polar o-ZrO2 co-doped on the cation sublattice with Ca (6.25%) and Mo (6.25%), no applied stress, one quasirandom Zr28Ca2Mo2O64 supercell, single-domain homogeneous reversal by way of the T phase (P4_2/nmc)
functional: DFT (LDA)
remark: the same calculation in r2SCAN+rVV10 missed its lab check; probably an upper bound; real films switch at far lower fields
intrinsic Ec from the steepest slope of the path (forward): 9.6 MV/cm
backward-switching intrinsic Ec, from the steepest gradient of the energy–polarization path: 10.1 MV/cm

polar orthorhombic (Pca21) HfO2 with Sc on 6.25% of the cation sites and compensating vacancies on 1.56% of the O sites, ε = -2% (biaxial), (111) film, Hf30Sc2O63 SQS supercell, uniform P reversal, oxygen moving across the cation planes via a Pbcm structure
functional: DFT (LDA)
remark: the same calculation in r2SCAN+rVV10 missed its lab check; real films switch at far lower fields
intrinsic Ec from the steepest slope of the path (forward): 20.2 MV/cm
backward-switching intrinsic Ec, from the steepest gradient of the energy–polarization path: 21.6 MV/cm

polar o-HfO2 co-doped on the cation sublattice with Sc (3.12%) and P (3.12%), no applied stress, one quasirandom Hf30ScPO64 supercell, single-domain homogeneous reversal by way of the T phase (P4_2/nmc)
functional: r2SCAN+rVV10
remark: this method missed its lab check; the tetragonal structure is distorted; real films switch at far lower fields
intrinsic Ec from the steepest slope of the path (forward): 50.6 MV/cm
backward-switching intrinsic Ec, from the steepest gradient of the energy–polarization path: 28.4 MV/cm

polar orthorhombic (Pca21) HfO2 with Lu on 6.25% of the cation sites and compensating vacancies on 1.56% of the O sites, (001) film at 0% biaxial strain, one quasi-random Hf30Lu2O63 cell, uniform polarization reversal through the tetragonal structure
functional: r2SCAN+rVV10
remark: this method missed its lab check; real films switch at far lower fields
intrinsic Ec from the steepest slope of the path (forward): 15.1 MV/cm
backward-switching intrinsic Ec, from the steepest gradient of the energy–polarization path: 14.2 MV/cm

polar o-Hf0.5Zr0.5O2 co-doped with cation-site Y (6.25%) and anion-site H (3.12%), no applied stress, one quasirandom Hf15Zr15Y2O62H2 supercell, single-domain homogeneous reversal by way of the T phase (P4_2/nmc)
functional: DFT-PBEsol
remark: the same calculation in r2SCAN+rVV10 missed its lab check; real films switch at far lower fields
intrinsic Ec from the steepest slope of the path (forward): 11.2 MV/cm
backward-switching intrinsic Ec, from the steepest gradient of the energy–polarization path: 10.1 MV/cm

Zn0.67Mg0.33O:Se (wurtzite, 4.17% of anion sites substituted), fully relaxed, one Zn32Mg16O46Se2 SQS, uniform switching through the layered hexagonal (P6_3/mmc) structure
functional: DFT (LDA)
remark: the same calculation in r2SCAN+rVV10 missed its lab check; real films switch at far lower fields
intrinsic Ec from the steepest slope of the path (forward): 12.7 MV/cm
backward-switching intrinsic Ec, from the steepest gradient of the energy–polarization path: 11.7 MV/cm

polar o-ZrO2 co-doped on the cation sublattice with Zn (6.25%) and W (6.25%), no applied stress, one quasirandom Zr28Zn2W2O64 supercell, single-domain homogeneous reversal by way of the T phase (P4_2/nmc)
functional: DFT (LDA)
remark: the same calculation in r2SCAN+rVV10 missed its lab check; real films switch at far lower fields
intrinsic Ec from the steepest slope of the path (forward): 5.7 MV/cm
backward-switching intrinsic Ec, from the steepest gradient of the energy–polarization path: 9.2 MV/cm

polar o-ZrO2 co-doped with cation-site Gd (12.5%) and anion-site F (6.25%), zero stress, single Zr28Gd4O60F4 SQS cell, homogeneous polarization switching with polar and spacer layers interchanged
functional: DFT (LDA)
remark: the same calculation in r2SCAN+rVV10 missed its lab check; real films switch at far lower fields
intrinsic Ec from the steepest slope of the path (forward): 12.6 MV/cm
backward-switching intrinsic Ec, from the steepest gradient of the energy–polarization path: 4.8 MV/cm

polar orthorhombic (Pca21) HfO2 with Mg on 3.12% of the cation sites and Mo on 3.12% of the cation sites, stress-free, one quasi-random Hf30MgMoO64 cell, uniform polarization reversal with oxygen crossing the cation planes, through Pbcm
functional: DFT-PBEsol
remark: the same calculation in r2SCAN+rVV10 missed its lab check; real films switch at far lower fields
intrinsic Ec from the steepest slope of the path (forward): 18.5 MV/cm
backward-switching intrinsic Ec, from the steepest gradient of the energy–polarization path: 18.8 MV/cm

wurtzite GaN alloyed with Sr and Sn at 16.7% and 16.7% of the cation sites, respectively, fully relaxed, one Ga32Sr8Sn8N48 SQS, uniform switching through the layered hexagonal (P6_3/mmc) structure
functional: DFT (LDA)
remark: the same calculation in r2SCAN+rVV10 missed its lab check; real films switch at far lower fields
intrinsic Ec from the steepest slope of the path (forward): 35.1 MV/cm
backward-switching intrinsic Ec, from the steepest gradient of the energy–polarization path: 32.3 MV/cm

polar orthorhombic (Pca21) Hf0.75Zr0.25O2 with Si on 6.25% of the cation sites, stress-free, one quasi-random Hf23Zr7Si2O64 cell, uniform polarization reversal with oxygen crossing the cation planes, through Pbcm
functional: DFT (LDA)
remark: the same calculation in r2SCAN+rVV10 missed its lab check; real films switch at far lower fields
intrinsic Ec from the steepest slope of the path (forward): 21.2 MV/cm
backward-switching intrinsic Ec, from the steepest gradient of the energy–polarization path: 21.4 MV/cm

wurtzite AlN alloyed with Ca and Ti at 16.7% and 16.7% of the cation sites, respectively, biaxially strained (-3%) (0001) film, single Al32Ca8Ti8N48 SQS, coherent polarization reversal through the layered hexagonal phase
functional: r2SCAN+rVV10
remark: this method missed its lab check; real films switch at far lower fields
intrinsic Ec from the steepest slope of the path (forward): 49.3 MV/cm
backward-switching intrinsic Ec, from the steepest gradient of the energy–polarization path: 50.6 MV/cm

polar orthorhombic (Pca21) Hf0.5Zr0.5O2 with Ba on 6.25% of the cation sites and compensating vacancies on 3.12% of the O sites, ε = +2% (biaxial), (111) film, Hf15Zr15Ba2O62 SQS supercell, uniform P reversal, oxygen moving across the cation planes via a Pbcm structure
functional: r2SCAN+rVV10
remark: this method missed its lab check; the polar phase is strongly distorted; real films switch at far lower fields
intrinsic Ec from the steepest slope of the path (forward): 14.1 MV/cm
backward-switching intrinsic Ec, from the steepest gradient of the energy–polarization path: 15.3 MV/cm

polar orthorhombic (Pca21) HfO2 with uncompensated vacancies on 3.12% of the O sites, (111) film at 0% biaxial strain, Hf32O62 cell, uniform polarization reversal through the tetragonal structure
functional: DFT-r2SCAN
remark: the same calculation in r2SCAN+rVV10 missed its lab check; real films switch at far lower fields
intrinsic Ec from the steepest slope of the path (forward): 19.0 MV/cm
backward-switching intrinsic Ec, from the steepest gradient of the energy–polarization path: 20.5 MV/cm

titanium-doped ZrO2 in the polar Pca2_1 phase, Ti on 12.5% of cation sites, ε = 0% (biaxial), (001) film, Zr28Ti4O64 SQS supercell, uniform P reversal, oxygen moving across the cation planes via a Pbcm structure
functional: DFT-r2SCAN
remark: the same calculation in r2SCAN+rVV10 missed its lab check; real films switch at far lower fields
intrinsic Ec from the steepest slope of the path (forward): 12.6 MV/cm
backward-switching intrinsic Ec, from the steepest gradient of the energy–polarization path: 12.5 MV/cm

polar orthorhombic (Pca21) HfO2 with Sc on 12.5% of the cation sites and compensating vacancies on 3.12% of the O sites, Hf28Sc4O62 SQS (one configuration), (111) film strained biaxially by +2%, collective polarization reversal, o-t-o path
functional: r2SCAN+rVV10
remark: this method missed its lab check; the tetragonal structure is distorted; real films switch at far lower fields
intrinsic Ec from the steepest slope of the path (forward): 14.4 MV/cm
backward-switching intrinsic Ec, from the steepest gradient of the energy–polarization path: 20.4 MV/cm

polar o-Hf0.5Zr0.5O2 co-doped on the cation sublattice with La (6.25%) and W (3.12%), σ = 0, Zr15Hf14La2WO64 SQS (one configuration), homogeneous P reversal through Pbcm, O anions traversing the metal planes
functional: DFT-r2SCAN
remark: the same calculation in r2SCAN+rVV10 missed its lab check; real films switch at far lower fields
intrinsic Ec from the steepest slope of the path (forward): 16.4 MV/cm
backward-switching intrinsic Ec, from the steepest gradient of the energy–polarization path: 16.3 MV/cm

wurtzite AlN with Ca on 16.7% of the cation sites and Si on 16.7% of the cation sites, (0001) film at -1% biaxial strain, one quasi-random Al32Ca8Si8N48 cell, uniform polarization reversal through the layered hexagonal structure
functional: DFT-PBEsol
remark: the same calculation in r2SCAN+rVV10 missed its lab check; real films switch at far lower fields
intrinsic Ec from the steepest slope of the path (forward): 46.4 MV/cm
backward-switching intrinsic Ec, from the steepest gradient of the energy–polarization path: 48.2 MV/cm

polar orthorhombic (Pca21) Hf0.5Zr0.5O2, (011) film at -2% biaxial strain, one quasi-random Hf16Zr16O64 cell, uniform polarization reversal through the tetragonal structure
functional: r2SCAN+rVV10
remark: this method missed its lab check; real films switch at far lower fields
intrinsic Ec from the steepest slope of the path (forward): 13.7 MV/cm
backward-switching intrinsic Ec, from the steepest gradient of the energy–polarization path: 14.5 MV/cm

wurtzite AlN with 16.7% Y on the cation sublattice, the Y atoms occupying only every other basal plane, mechanically free, Al40Y8N48 cell, homogeneous polarity inversion along the layered hexagonal pathway
functional: r2SCAN+rVV10
remark: this method missed its lab check; real films switch at far lower fields
intrinsic Ec from the steepest slope of the path (forward): 30.5 MV/cm
backward-switching intrinsic Ec, from the steepest gradient of the energy–polarization path: 30.5 MV/cm

polar orthorhombic (Pca21) ZrO2 with La on 6.25% of the cation sites and F on 3.12% of the anion sites, stress-free, one quasi-random Zr30La2O62F2 cell, uniform polarization reversal with the polar and spacer layers swapping roles
functional: DFT-r2SCAN
remark: the same calculation in r2SCAN+rVV10 missed its lab check; real films switch at far lower fields
intrinsic Ec from the steepest slope of the path (forward): 8.4 MV/cm
backward-switching intrinsic Ec, from the steepest gradient of the energy–polarization path: 4.2 MV/cm

wurtzite ZnS with Cd on 8.33% of the cation sites, stress-free, one quasi-random Zn44Cd4S48 cell, uniform polarization reversal through the layered hexagonal structure
functional: DFT-PBEsol
remark: the same calculation in r2SCAN+rVV10 missed its lab check; real films switch at far lower fields
intrinsic Ec from the steepest slope of the path (forward): 38.0 MV/cm
backward-switching intrinsic Ec, from the steepest gradient of the energy–polarization path: 38.0 MV/cm

polar orthorhombic (Pca21) Hf0.5Zr0.5O2 with Sc on 12.5% of the cation sites and compensating vacancies on 3.12% of the O sites, Hf14Zr14Sc4O62 SQS (one configuration), (111) film strained biaxially by 0%, collective polarization reversal, o-t-o path
functional: DFT-PBEsol
remark: the same calculation in r2SCAN+rVV10 missed its lab check; real films switch at far lower fields
intrinsic Ec from the steepest slope of the path (forward): 5.7 MV/cm
backward-switching intrinsic Ec, from the steepest gradient of the energy–polarization path: 5.8 MV/cm

polar orthorhombic (Pca21) Hf0.5Zr0.5O2 with Y on 12.5% of the cation sites and compensating vacancies on 3.12% of the O sites, ε = -2% (biaxial), (001) film, Hf14Zr14Y4O62 SQS supercell, uniform P reversal, oxygen moving across the cation planes via a Pbcm structure
functional: r2SCAN+rVV10
remark: this method missed its lab check; real films switch at far lower fields
intrinsic Ec from the steepest slope of the path (forward): 23.3 MV/cm
backward-switching intrinsic Ec, from the steepest gradient of the energy–polarization path: 29.9 MV/cm